DFT results

According to RPBE, a (2 1 1)-oriented PtBiSb surface (space group P2_13, #198) has a surface energy of 0.60 J/m^2. According to r²SCAN, PdPt6Sb (space group Fm-3m) has a cell volume per atom of 15.8 Å^3/atom.